Computed values

hydroxylated monoclinic HfO2(-111), with 2.3 terminal OH and 2.3 bridging OH per nm², band of the symmetric Mo-O stretch of O bonded to Hf and Mo (one mode per cell) at the reacting site before the step O-H* + O-MoO2Cl* → (O)2MoO2* + HCl (earlier: MoO2Cl2 binds at O-H and loses Cl as HCl), 1.3 nm² cell / rev-vdW-DF2 (remark: other bonds also changed, which the equation doesn't show) / mean internuclear distance r of the bonds taking part in the stretch 1.770 angstrom
α-cristobalite SiO2(101) with 4.9 single silanols per nm², band of the C-C stretch of CH2 bonded to C and O (mixed with the rock of CH2 bonded to C and O; one mode per cell) at the reacting site after the step O-HfCl3* + glycol → O-HfCl2(OCH2CH2OH)* + HCl (earlier: HfCl4 binds at O-H and loses Cl as HCl), 1.6 nm² cell / PBEsol (remark: another conformer than in r2SCAN+rVV10; the product may have lower forms) / mean internuclear distance r of the bonds taking part in the stretch 1.510 angstrom
bare β-Si3N4(0001), band of the symmetric N-C stretch of CH3 bonded to N (mixed with the rock of CH3 bonded to N; Si-N stretch of N bonded to two C and Si; one mode per cell) at the reacting site after the step SiMe3(NMe2) → SiMe3* + NMe2*, 1.5 nm² cell / rev-vdW-DF2 (remark: the product may have lower forms) / mean internuclear distance r of the bonds taking part in the stretch 1.457 angstrom